crystal  symmetry  method  result
TaFeRuIn  #216  r²SCAN+rVV10  ρ 12.25 g/cc; decomposition energy ΔE_d (compound minus competing phases) 126 meV atom⁻¹; E_coh 5.78 eV per atom; electronic DOS g(E_F) 0.68 per eV per atom
KNaMg₂H₂F₄  #65  r²SCAN+rVV10  ρ 2.64 g/cc; decomposition energy ΔE_d (compound minus competing phases) 38 meV atom⁻¹; E_coh 3.86 eV per atom